SrMgNiGe2 in I-4m2
functional: r²SCAN
Ni 3d electron count per atom (filled states): 9.0
occupied Ni 3d band center relative to the Fermi level: -1.34 eV
Ge 4s electron count per atom (filled states): 1.6
occupied Ge 4s band center relative to the Fermi level: -8.53 eV
Ge 4p electron count per atom (filled states): 3.7
occupied Ge 4p band center relative to the Fermi level: -2.42 eV

Ba3Sr5Cu4Co4O24 in Cm
functional: r2SCAN+U
O 2p electron count per atom (filled states): 5.0
occupied O 2p band center relative to the Fermi level: -2.19 eV

Sc5TiZn4 in P4/mmm, tetragonal
functional: r²SCAN
Sc 3d electron count per atom (filled states): 2.1
occupied Sc 3d band center relative to the Fermi level: -1.42 eV
Ti 3d electron count per atom (filled states): 2.9
occupied Ti 3d band center relative to the Fermi level: -0.82 eV
Zn 3d electron count per atom (filled states): 9.9
occupied Zn 3d band center relative to the Fermi level: -7.23 eV

Ba2InRh4Sn3 in P-4m2, tetragonal
functional: r²SCAN
Ba 5p electron count per atom (filled states): 5.9
occupied Ba 5p band center relative to the Fermi level: -13.39 eV
Rh 4d electron count per atom (filled states): 8.6
occupied Rh 4d band center relative to the Fermi level: -2.23 eV
In 5s electron count per atom (filled states): 1.3
occupied In 5s band center relative to the Fermi level: -5.69 eV

Ca2Pd4SnSb3 in P-4m2
functional: r²SCAN
Pd 4d electron count per atom (filled states): 9.4
occupied Pd 4d band center relative to the Fermi level: -3.38 eV
Sn 5s electron count per atom (filled states): 1.5
occupied Sn 5s band center relative to the Fermi level: -7.36 eV
Sn 5p electron count per atom (filled states): 2.8
occupied Sn 5p band center relative to the Fermi level: -3.26 eV

Li5Sn2 in R-3m, rhombohedral
functional: r²SCAN
Sn 5s electron count per atom (filled states): 1.5
occupied Sn 5s band center relative to the Fermi level: -7.45 eV
Sn 5p electron count per atom (filled states): 3.7
occupied Sn 5p band center relative to the Fermi level: -2.15 eV

LaN3Ta in C2/m, monoclinic
functional: r²SCAN
La 5d electron count per atom (filled states): 1.5
occupied La 5d band center relative to the Fermi level: -4.10 eV
La 4f electron count per atom (filled states): 0.3
occupied La 4f band center relative to the Fermi level: -2.85 eV
Ta 5d electron count per atom (filled states): 2.9
occupied Ta 5d band center relative to the Fermi level: -4.66 eV

Co2InTa2 in P4/mbm, tetragonal
functional: r²SCAN
Ta 5d electron count per atom (filled states): 4.1
occupied Ta 5d band center relative to the Fermi level: -2.91 eV
Co 3d electron count per atom (filled states): 7.8
occupied Co 3d band center relative to the Fermi level: -2.44 eV
In 5s electron count per atom (filled states): 1.1
occupied In 5s band center relative to the Fermi level: -7.11 eV

Na2NiO2 in Cmc21, orthorhombic
functional: r2SCAN+U
Ni 3d electron count per atom (filled states): 8.4
centre of gravity of the occupied Ni 3d states with respect to the top of the valence band: -1.90 eV
O 2p electron count per atom (filled states): 5.2
centre of gravity of the occupied O 2p states with respect to the top of the valence band: -3.15 eV

Ag3AuCa2 in Cm, monoclinic
functional: r²SCAN
Ag 4d electron count per atom (filled states): 9.9
occupied Ag 4d band center relative to the Fermi level: -4.99 eV
Au 5d electron count per atom (filled states): 9.8
occupied Au 5d band center relative to the Fermi level: -4.59 eV

Au2Bi4Pd in R-3m, rhombohedral
functional: r2SCAN+rVV10
Pd 4d electron count per atom (filled states): 9.4
occupied Pd 4d band center relative to the Fermi level: -2.94 eV
Au 5d electron count per atom (filled states): 9.6
occupied Au 5d band center relative to the Fermi level: -4.99 eV
Bi 6s electron count per atom (filled states): 1.9
occupied Bi 6s band center relative to the Fermi level: -10.98 eV

FeGe2Zr in Pbam, orthorhombic
functional: r²SCAN
Zr 4d electron count per atom (filled states): 3.2
occupied Zr 4d band center relative to the Fermi level: -2.54 eV
Fe 3d electron count per atom (filled states): 6.8
occupied Fe 3d band center relative to the Fermi level: -2.66 eV
Ge 4s electron count per atom (filled states): 1.4
occupied Ge 4s band center relative to the Fermi level: -9.08 eV